DFT results

At the DFT (r2SCAN) level, C at an interstitial site in the Σ9(114)[1-10] symmetric tilt grain boundary of bcc Mo (C boundary coverage Γ = 1/(0.21 nm²), extension normal to the boundary at 0 K with the in-plane lattice clamped, bicrystal with 36 sites, least width 4.5 Å and 14 Å between adjacent boundaries, its length with clean boundaries defining zero strain) shows a distance between the C-Mo neighbours that the load stretches most (at 0% strain) of 2.25 Å and a largest void radius at 0% strain (measured to the nearest nucleus) of 1.9 Å.